N at the Σ19 (116)[1-10] symmetric tilt grain boundary in bcc Mo, one solute atom per 0.61 nm²
functional: DFT (PBEsol)
remark: the same calculation in r2SCAN missed its lab check
E_seg at the most stable segregation site, relative to an interstitial site in bulk Mo (negative if bound): -2.12 eV